{"formula": "AlCo", "sg": "#221", "case": "tensile axis ∥ [211], all other σ_ij = 0", "xc": "DFT (r2SCAN)", "remark": "run without spin, though a magnetic state lies lower at the highest stress", "frequency of the softest non-translational phonon mode in a small supercell under 15% tensile strain (negative values denote imaginary modes) [THz]": 2.88}
{"formula": "AlAs", "sg": "#216", "case": "uniaxial tension along [100] superimposed on a constant hydrostatic tensile stress of 2 GPa, other stress components relaxed, stress and strain relative to the hydrostatic state", "xc": "DFT (r2SCAN)", "frequency of the softest non-translational phonon mode in a small supercell under 30% tensile strain (negative values denote imaginary modes) [THz]": 1.97}
{"formula": "SiC", "sg": "#186", "case": "6H, relaxed (pure) shear in the (10-10)[-12-10] system", "xc": "DFT (r2SCAN)", "minimum optical phonon frequency at Γ (24.5% shear strain, imaginary shown as negative) [THz]": 3.99}
{"formula": "HfC", "sg": "#225", "case": "pure shear stress on the (111) plane in the [11-2] direction", "xc": "DFT (r2SCAN)", "remark": "past the first instability in r2SCAN", "frequency of the softest non-translational phonon mode in a small supercell under 21% shear strain (negative values denote imaginary modes) [THz]": -3.10, "frequency of the softest non-translational phonon mode in a small supercell under 35% shear strain (negative values denote imaginary modes) [THz]": -10.99}
{"formula": "WC", "sg": "P-6m2", "case": "WC-type structure, in hydrostatic tension", "xc": "DFT (r2SCAN)", "minimum phonon frequency over q-points commensurate with a small supercell at an average linear strain of 8% (excluding acoustic modes at Γ, imaginary given as negative) [THz]": 2.55, "minimum phonon frequency over q-points commensurate with a small supercell at an average linear strain of 10% (excluding acoustic modes at Γ, imaginary given as negative) [THz]": 2.27}
{"formula": "TiO2", "sg": "#141", "case": "anatase-type lattice, resolved shear along [010] on the (001) plane, with the other five stress components relaxed", "xc": "DFT (r2SCAN)", "remark": "past the first instability in r2SCAN", "frequency of the softest non-translational phonon mode in a small supercell under 21% shear strain (negative values denote imaginary modes) [THz]": 2.92, "frequency of the softest non-translational phonon mode in a small supercell under 24.5% shear strain (negative values denote imaginary modes) [THz]": 1.95}
{"formula": "Co", "sg": "#194", "case": "pure shear stress on the (11-20) plane in the [0001] direction", "xc": "DFT-PBEsol", "frequency of the softest non-translational phonon mode in a small supercell under 10.5% shear strain (negative values denote imaginary modes) [THz]": 1.90}
{"formula": "ZrN", "sg": "#225", "case": "pure shear stress on the (110) plane in the [001] direction", "xc": "DFT (r2SCAN)", "remark": "past the first instability in r2SCAN", "frequency of the softest non-translational phonon mode in a small supercell under 35% shear strain (negative values denote imaginary modes) [THz]": -0.62, "frequency of the softest non-translational phonon mode in a small supercell under 38.5% shear strain (negative values denote imaginary modes) [THz]": -2.22}
{"formula": "CoSi2", "sg": "#225", "case": "CaF2 prototype, tensile axis ∥ [211], all other σ_ij = 0", "xc": "DFT (r2SCAN)", "frequency of the softest non-translational phonon mode in a small supercell under 7.5% tensile strain (negative values denote imaginary modes) [THz]": 1.44}
{"formula": "CdTe", "sg": "#216", "case": "compressed along the [110] axis, cell otherwise free to relax", "xc": "DFT (r2SCAN)", "remark": "past the first instability in r2SCAN", "frequency of the softest non-translational phonon mode in a small supercell under 12% compressive strain (negative values denote imaginary modes) [THz]": 0.55, "frequency of the softest non-translational phonon mode in a small supercell under 14% compressive strain (negative values denote imaginary modes) [THz]": 0.28, "frequency of the softest non-translational phonon mode in a small supercell under 22% compressive strain (negative values denote imaginary modes) [THz]": -1.24}
{"formula": "BAs", "sg": "#216", "case": "strained along the (111) plane normal, no lateral cell relaxation", "xc": "DFT (r2SCAN)", "frequency of the softest non-translational phonon mode in a small supercell under 12% tensile strain (negative values denote imaginary modes) [THz]": 4.57}
{"formula": "AlTi", "sg": "#123", "case": "L1₀, compressive loading along [110], remaining stress components relaxed to zero", "xc": "DFT (r2SCAN)", "remark": "past the first instability in r2SCAN", "frequency of the softest non-translational phonon mode in a small supercell under 14% compressive strain (negative values denote imaginary modes) [THz]": 2.63, "frequency of the softest non-translational phonon mode in a small supercell under 16% compressive strain (negative values denote imaginary modes) [THz]": 2.02, "frequency of the softest non-translational phonon mode in a small supercell under 18% compressive strain (negative values denote imaginary modes) [THz]": -2.40, "frequency of the softest non-translational phonon mode in a small supercell under 20% compressive strain (negative values denote imaginary modes) [THz]": -4.53, "frequency of the softest non-translational phonon mode in a small supercell under 30% compressive strain (negative values denote imaginary modes) [THz]": -11.79}
{"formula": "ZrSi2", "sg": "#63", "case": "C49 (axes c < a < b), relaxed uniaxial tension in the [001] direction", "xc": "DFT (r2SCAN)", "frequency of the softest non-translational phonon mode in a small supercell under 5% tensile strain (negative values denote imaginary modes) [THz]": 3.56, "frequency of the softest non-translational phonon mode in a small supercell under 7.5% tensile strain (negative values denote imaginary modes) [THz]": 2.20}
{"formula": "Ru", "sg": "#194", "case": "under equibiaxial tensile strain in the (11-20) plane, relaxed along the normal", "xc": "DFT (r2SCAN)", "minimum phonon frequency over q-points commensurate with a small supercell at a biaxial strain of 4% (excluding acoustic modes at Γ, imaginary given as negative) [THz]": 2.44, "minimum phonon frequency over q-points commensurate with a small supercell at a biaxial strain of 6% (excluding acoustic modes at Γ, imaginary given as negative) [THz]": 1.43}
{"formula": "NaCl", "sg": "#225", "case": "tensile axis ∥ [100], all other σ_ij = 0", "xc": "DFT (r2SCAN)", "frequency of the softest non-translational phonon mode in a small supercell under 9.4% tensile strain (negative values denote imaginary modes) [THz]": 1.17, "frequency of the softest non-translational phonon mode in a small supercell under 10% tensile strain (negative values denote imaginary modes) [THz]": 0.42}